We ran PET-OMat-S (machine-learned potential) on RuCoNiSi<sub>6</sub> (P3m1) and found that its B<sub>0</sub> is 151 GPa.
When δ′-LiAl<sub>3</sub> is calculated with rev-vdW-DF2, the lowest q = 0 optical phonon frequency ν<sub>opt</sub> (minus sign if imaginary) is 204.1 cm-1.
When ScTi<sub>6</sub>Nb (P-6m2) is calculated with PBE (remark: doubtful: it includes the strain energy of another functional's geometry), the E<sub>form</sub> is 0.07 eV atom⁻¹.
When AuNi<sub>2</sub>Sn (Amm2) is calculated with PBE, the atomic volume is 15.3 Å^3/atom.
When Sc2InGaSe6 (P-6m2) is calculated with PBEsol, the density is 4.934 g/cm³, the average nearest-neighbor distance ⟨d<sub>NN</sub>⟩ is 2.617 Å, the cell parameter a is 4.277 Å, the cell length c is 15.89 Å and the average first-shell bond length around the Se site is 2.647 Å.
We ran PBEsol on RbV<sub>2</sub>O<sub>5</sub> (Pmmn) and found that its magnetic moment per atom is 0.12 μ_B/atom.
We ran Stillinger-Weber (force field) on Cd<sub>2</sub>Zn<sub>3</sub>Se<sub>3</sub>Te<sub>2</sub> (R3m) and found that its polycrystalline shear modulus in the Voigt-Reuss-Hill approximation is 26.44 GPa, its modulus of elasticity (Hill average) is 69.13 GPa, its stiffness matrix element C11 is 101.0 GPa, its stiffness matrix element C12 is 44.06 GPa, its stiffness matrix element C13 is 37.89 GPa and its stiffness matrix element C33 is 97.46 GPa.
We ran vdW-DF on Zr<sub>2</sub>CSi (Pmmn) (remark: doubtful: it includes the strain energy of another functional's geometry) and found that its E<sub>form</sub> is -0.71 eV atom⁻¹.